First-principles data

Task: estimate the hybrid DFT (HSE06) result for Ti2NiO5(001) surface in Cmcm, #63 (NiO termination above O, from the bulk band edges).
Answer: ionization potential 5.88 eV

Q: What does hybrid DFT (HSE06) give for HfCu4Te4(112) surface in I-42m, #121 (Hf termination above Te, from the bulk band edges)?
A: The ionization potential is 4.19 eV.